DFT results

r2SCAN meta-GGA run on LiAlSiS4 (Pnma) finished: V/N = 18.0 A^3/atom
DFT (PBEsol) run on TlAu3S2 (P-3m1) finished: V/N = 24.4 A^3/atom
rev-vdW-DF2 run on HgNbS2 (P63/mmc) finished: V/N = 21.6 A^3/atom
r2SCAN+D4 run on ZrNbSi2P5 (R3m) finished: V/N = 19.3 A^3/atom
r2SCAN meta-GGA run on Er3Co2Ge4 (C2/m) finished: V/N = 18.2 A^3/atom
HSE06 hybrid DFT run on SiB2S3 (Im-3) finished: V/N = 21.5 A^3/atom
r2SCAN meta-GGA run on Ti2Os2Ir2ZnSi (R-3m) finished: V/N = 13.8 A^3/atom
r2SCAN+U run on LiMnF3 (Pnma) finished: V/N = 10.1 A^3/atom
r2SCANh run on Ba15SrBi8Al8O48 (F-43m) finished: V/N = 13.2 A^3/atom
r2SCAN+rVV10 run on CrAlP (I4mm) finished: V/N = 12.1 A^3/atom
HSE06 hybrid DFT run on K5CaGeO4(PO4) (P21) finished: V/N = 16.9 A^3/atom
r2SCAN meta-GGA run on Pa3Tc2CoSn3 (P-62m) finished: V/N = 20.5 A^3/atom
r2SCAN meta-GGA run on Ni5CuZn3 (I4mm) finished: V/N = 11.3 A^3/atom
HSE06 hybrid DFT run on BaLaNb2O3N3 (Pmc21) finished: V/N = 13.7 A^3/atom
r2SCAN meta-GGA run on Ca3Lu2Si3O12 (Ia-3d) finished: V/N = 12.1 A^3/atom
r2SCAN meta-GGA run on Al2SiB2 (Pnma) finished: V/N = 12.4 A^3/atom